First-principles data

formula & space group & theory & result \\
\hline
LaAgSn2Te4 (lanthanum silver tin telluride) & P2/m & r²SCAN+rVV10 shifted to the HSE06 gap & RI at 589 nm (50° from the c axis) 5.14; refractive index along the b axis at 589 nm 5.01; refractive index for 589 nm light polarised at an angle of 30° to the a-axis 5.57 \\
yttrium(III) telluride (Y2Te3) & P-1 & r²SCAN+rVV10 & electron density-of-states effective mass 2.0 mₑ; conduction-band effective DOS at room temperature 6.9e+19 cm⁻³; gap to the next-higher conduction band 0.10 eV; valence-band hole effective mass 0.50 mₑ; mh* (DOS) 0.77 mₑ; valence-band effective DOS at room temperature 1.7e+19 cm⁻³ \\
Ta2Pd9Te (tantalum palladium telluride) & P4/mmm & DFT-r2SCAN & dNN(Ta–Pd) 2.66 Å; shortest Pd–Pd distance 2.75 Å; dNN(Pd–Te) 2.80 Å \\
intermetallic La2NiSn2 & C2/m & DFT-r2SCAN & 5d-projected electron count per La site in the occupied bands 2.1; occupied La 5d band center relative to the Fermi level -2.04 eV; 4f-projected electron count per La site in the occupied bands 0.2; occupied La 4f band center relative to the Fermi level -1.37 eV; 3d-projected electron count per Ni site in the occupied bands 8.9; occupied Ni 3d band center relative to the Fermi level -1.60 eV \\